Computed values

## aminated m-HfO$_{2}$(001) surface with bridging NH$_{2}$ and bridging OH coverages of 3.8 and 3.8 nm⁻², respectively, C atom (bonded to H, O and 2 C) of intact adsorbed iPrOH, surface coverage 0.95 nm⁻²
PBEsol ΔSCF on r2SCAN+rVV10 geometries results
remark: its lab check passed, but had no case like this; the surface is metastable, as it has a lower form
C 1s core-level binding energy (CLBE, from the surface's pre-adsorption vacuum level, aligned to one measured peak): 291.71 eV